Hg4Zn4SeS3Te4 [Pm]; HSE06 (remark: doubtful: it includes the strain energy of another functional's geometry); HgZnSTe–HgZnSeTe mixing energy (R3m endmembers as reference): -1.710 meV/atom
Hg4 S1 Se3 Te4 Zn4 [Pm]; HSE06 (remark: doubtful: it includes the strain energy of another functional's geometry); HgZnSTe–HgZnSeTe mixing energy (R3m endmembers as reference): -1.377 meV/atom